First-principles data

* triclinic C$_{17}$H$_{13}$NO (P$\bar{1}$): r²SCAN+rVV10 electrons per atom (filled shells, N 2p) 3.6, band centre from the valence band top (filled shells, N 2p) -3.40 eV